Calculated properties

r2SCAN gives the orthorhombic V6Fe12Ga5Ge (1 0 0) surface (Cmmm) a work function Φ of 4.01 eV.
r2SCAN predicts that tetragonal CoTiN (P4/nmm) has a density of 6.56 g/cm3, a ΔE vs. competing phases of 89 meV/atom, an energy of cohesion of 5.94 eV atom⁻¹ and an electronic DOS g(EF) of 0.42 per eV per atom.
r2SCAN predicts that triclinic Ba3YWAs5 (P-1) has a theoretical VBM–CBM gap of 0.50 eV.
r²SCAN+U predicts that triclinic RhMo3O12 (P1) has a density of 4.67 g/cm3 and a ΔE vs. competing phases of 135 meV/atom.
an optimally tuned hybrid (PBE-based) gives orthorhombic WTeO6 (Imma) a tuned fraction of short-range exact exchange of 25.4 % and a spread of the WF selected for tuning of 0.85 Å².
r2SCAN gives trigonal Co2Zr2TaN5 (P-3m1) a density of 7.90 g/cm3, a ΔE vs. competing phases of 160 meV/atom and an energy of cohesion of 6.30 eV atom⁻¹.
r2SCAN gives the (10-11) surface of Ti4SiN3 (P63/mmc) a surface formation energy of 1.93 J/m^2.
r2SCAN predicts that CeTiGe2 (P21/c) has a theoretical VBM–CBM gap of 0.00 eV.
r2SCAN predicts that the cubic Nb3Ni (2 1 0) surface (Pm-3n) (spin-paired calculation) has a surface formation energy of 2.57 J/m^2.
r2SCAN predicts that tetragonal Na4CdOF4 (P4/nmm) has a formation energy from the elements of -2.62 eV atom⁻¹.
r²SCAN+rVV10 gives orthorhombic MnTa9Nb2S6 (Pma2) a formation energy from the elements of -0.69 eV atom⁻¹.
PBEsol predicts that orthorhombic YCo2Cu2Al (Cmmm) has a formation energy from the elements of -0.26 eV atom⁻¹.
r2SCAN predicts that orthorhombic CsSrI3 (Pnma) has a formation energy from the elements of -1.91 eV atom⁻¹.
r²SCAN+rVV10 gives monoclinic CrBi3As (C2/m) a site magnetic moment (max.) of 3.03 μ_B, a saturation magnetization of 0.00 T, a Fermi-level spin polarization magnitude of 6 % and an energy advantage of parallel spin alignment over the best alternative arrangement of -120 meV per magnetic atom.
HSE06 predicts that tetragonal TlAlTe2 (I-42d) has a theoretical minimum direct energy gap of 2.49 eV and a theoretical band gap with SOC of 1.92 eV.
r²SCAN+rVV10 predicts that tetragonal Sn2GeO6 (P42/mnm) has an average volume per atom of 11.0 Å^3/atom.
r2SCAN predicts that triclinic AlGe3MoN5 (P-1) has an average volume per atom of 14.5 Å^3/atom.
r2SCAN predicts that the monoclinic GaTi2TaO8 (2 1 1) surface (P2/c) has a surface formation energy of 1.14 J/m^2.
r²SCAN+rVV10 gives Ge2SiP4 (Pnma) an average volume per atom of 21.4 Å^3/atom.
HSE06 gives RbNbO3 (R3m) a theoretical VBM–CBM gap of 4.01 eV.
PBEsol predicts that the tetragonal VFe (0 0 1) surface (I4/mcm) (remark: perhaps lowered by a distortion) has a surface formation energy of 2.57 J/m^2.
r²SCAN+U predicts that tetragonal Mg4CoFe10O20 (I41/a) has an incompressibility of 176 GPa.
r²SCAN+rVV10 predicts that orthorhombic Ga2S3 (Imm2) (spin-paired calculation) has a formation energy from the elements of -0.81 eV atom⁻¹. Measurements on Ga2S3 (Cc) find a formation enthalpy of -122.8 kcal/mol (298 K).
r2SCAN predicts that orthorhombic VFeSi (Pnma) has an elastic shear modulus of 88 GPa and an E-modulus of 225 GPa.
r²SCAN, of the electrons alone, at long wavelengths predicts that ilmenite-type MgGeO3 (R-3) has a refractive index of 1.838 and a birefringence of 0.081. Experiment gives MgGeO3 (phase not stated) a refractive index of 1.759 (at 589 nm, greatest principal value).
r2SCAN predicts that monoclinic Fe7CoB16 (Pm) (remark: the magnetic order is undecided) has a site magnetic moment (max.) of 0.60 μ_B, a saturation magnetization of 0.06 T, a Fermi-level spin polarization magnitude of 71 % and an energy advantage of parallel spin alignment over the best alternative arrangement of 1 meV per magnetic atom.
r²SCAN+rVV10 predicts that tetragonal Fe4CoNiPd2Al8 (P4/mmm) has an elastic shear modulus of 93 GPa and an E-modulus of 232 GPa.
r2SCAN gives orthorhombic K2CuMn2(SH)S3 (Aem2) a largest altermagnetic band splitting of 0.26 eV, an average AM spin splitting of 0.044 eV and an E(lowest non-altermagnetic order) − E(lowest altermagnetic order) of 1.0 meV per magnetic atom.
HSE06 gives 3C-SiC a theoretical VBM–CBM gap of 2.23 eV. Experimentally, it has a band gap of 2.2 eV (3C, bulk).
r2SCAN predicts that Co3WN5 (C2221) has a total magnetic moment per atom of 0.00 Bohr magnetons per atom.
r²SCAN+rVV10 predicts that orthorhombic La2SbTe2 (Ibam) has an average volume per atom of 35.6 Å^3/atom.
r2SCAN predicts that ZrNb3Fe6Ga2 (P3m1) has a total magnetic moment per atom of 0.01 Bohr magnetons per atom.